{"compound": "Cs2AgRhCl6", "space_group": "P-3m1", "method": "r²SCAN", "atomic volume [Å³ per atom]": 30}
{"compound": "Zr₂GeC", "space_group": "R3m, rhombohedral", "method": "r²SCAN", "mass per unit volume [g/cm^3]": 6.682, "nearest-neighbor distance averaged over all atoms [Å]": 2.450, "lattice parameter a [Å]": 3.319, "c-axis lattice parameter [Å]": 20.87, "mean bond length between the Zr site and its 3 nearest neighbours [Å]": 2.305}
{"compound": "BeAl2TeSe3", "space_group": "P1", "method": "PBEsol", "atomic volume [Å³ per atom]": 23}
{"compound": "CdYAsSe", "space_group": "R3m, rhombohedral", "method": "vdW-DF-cx", "lowest optical-branch frequency at the BZ center (negative for an imaginary mode) [1/cm]": 21.31}